First-principles data

[rev-vdW-DF2] α-cristobalite SiO2(101) surface with 4.9 single silanol groups per nm², band of the torsion of CH3 bonded to N (mixed with the skeletal bend at Hf bonded to three N and O; rock of CH3 bonded to N; 2 modes per cell) at the reacting site after the step Zn-O-H* + Hf(NMe2)4 → Zn-O-Hf(NMe2)3* + HNMe2 (earlier: ZnMe2 binds at O-H and loses Me as CH4, then H2O replaces the grafted group's Me with OH, releasing CH4), 1.6 nm² cell (remark: such values missed their lab check in r2SCAN+rVV10; the product may have lower forms): intensity-weighted average harmonic wavenumber = 303 cm-1
[r2SCAN+rVV10] Si(110) slab with H atoms on the remaining surface sites, band of the bend of SiH bonded to three Si (2 modes per cell) at the reacting site before the step Cl* + H* → HCl(g) (at two top atoms that face each other across a trough (Ge-Cl and Ge-H)), 1.3 nm² cell: intensity-weighted average harmonic wavenumber = 625 cm-1, ω_harm (D in place of H) = 467 cm-1
[r2SCAN+rVV10] amorphous InGaZnO4 with a surface OH density of 6.9 nm⁻², band of the symmetric Si-Cl stretch of Cl bonded to Si (mixed with the skeletal bend at Si bonded to two Cl, O and Si; Si-Si stretch of Si bonded to three Cl and Si; the 3rd highest in wavenumber of 3 such; one mode per cell) at the reacting site after the step O-H* + Si2Cl6 → O-Si(SiCl3)Cl2* + HCl (SiCl3 = trichlorosilyl), 1.2 nm² cell (remark: such values missed their lab check in r2SCAN+rVV10; one small patch, and a learned potential made the glass; the product may have lower forms): ν̃_harm = 366 cm-1, ω_harm (D in place of H) = 366 cm-1
[r2SCAN+rVV10] aminated monoclinic HfO2(001), with 3.8 bridging NH2 and 3.8 bridging OH per nm², gain peak (mostly the O-H stretch of hydrogen-bonded OH bonded to two Hf) in the infrared difference spectrum (after less before, reacting groups only, field normal to the surface, 20 cm-1 line width) of the step N-H* + SiMe3(NMe2) → N-SiMe3* + HNMe2, 1.1 nm² cell (remark: such values missed their lab check in r2SCAN+rVV10; the product may have lower forms): ν̃_harm = 3008 cm-1
[DFT-PBEsol] Mo(110) (clean), band of the bend of CH bonded to two C and two Mo (mixed with the C-C stretch of C bonded to three C and Mo; one mode per cell) at the reacting site after the step Pt(MeCp)Me3 → Pt(MeCp)Me2* + Me*, 1.1 nm² cell (remark: such values missed their lab check in r2SCAN+rVV10; other bonds also changed, which the equation doesn't show; the product may have lower forms): ν̃_harm = 752 cm-1
[r2SCAN+rVV10] hydroxyl-covered (0001) face of alpha-Al2O3 with 15.3 bridged OH groups/nm², band of the O-H stretch of hydrogen-bonded OH bonded to two Al (the higher in wavenumber of 2 such; one mode per cell) at the reacting site after the step O-H* + SiPh(OMe)3 → O-SiPh(OMe)2* + MeOH, 1.4 nm² cell (remark: such values missed their lab check in r2SCAN+rVV10; the product may have lower forms): ν̃_harm = 3771 cm-1, ω_harm (D in place of H) = 2746 cm-1
[DFT-PBEsol] amorphous Si3N4 slab bearing 4.3 NH2 and 4.3 NH per square nanometer of surface, band of the rock of NH2 bonded to Si (the higher in wavenumber of 2 such; one mode per cell) at the reacting site before the step N-H* + SiMe3(NMe2) → N-SiMe3* + HNMe2, 1.2 nm² cell (remark: such values missed their lab check in r2SCAN+rVV10; one small patch, and a learned potential made the glass): ν̃_harm = 932 cm-1
[rev-vdW-DF2] Ir(111) (clean), band of the antisymmetric C-H stretch of CH3 bonded to Si (4 modes per cell) at the reacting site after the step SiMe3* → SiMe2* + Me* (earlier: SiMe3(NMe2) dissociates at its bond to NMe2), 1.0 nm² cell (remark: such values missed their lab check in r2SCAN+rVV10; the product may have lower forms): intensity-weighted average harmonic wavenumber = 2979 cm-1
[HSE06 at r2SCAN's lattice] wurtzite GaN (P63mc), P on N's site next to interstitial N, charge +1, C1 symmetry, local vibrational mode: the 3rd highest of 6 found about its light atoms (remark: may lie within the host's longitudinal optical band): ν_harm = 777 cm-1
[DFT-r2SCAN] zinc-blende ZnSe, complex of N incorporated on the Se sublattice and Li incorporated on the Zn sublattice (N_Se–Li_Zn), charge -1, C3v symmetry, local vibrational mode: the 2nd highest of 3, shared by the defect's N and Li, 2-fold degenerate (remark: the cell may be too small): ν_harm = 329 cm-1, harmonic frequency calculated in the 64-atom host supercell with one k-point = 338 cm-1, ν̃_harm (¹⁴N → ¹⁵N at the defect's N) = 325 cm-1, vibrational frequency in the harmonic approximation with lithium-6 rather than lithium-7 in the defect centre = 342 cm-1